Simulation summary

| formula | space group | method | D(E) averaged from about 0.2 eV below to about 0.2 eV above EF [states/eV per atom] | average electron speed at the Fermi level [10⁵ m/s] |
|---|---|---|---|---|
| intermetallic CaYPt2 | Amm2, orthorhombic | r2SCAN+rVV10 | 0.414 | 5.457 |